Computed values

Au3V in #221, parallel spins / HSE06 hybrid DFT / net spin moment 0.77 μ_B/atom
Co12Mo2WTa in #187, +2% equibiaxial strain in (0001), other strain components zero / r2SCAN meta-GGA / net spin moment 0.41 μ_B/atom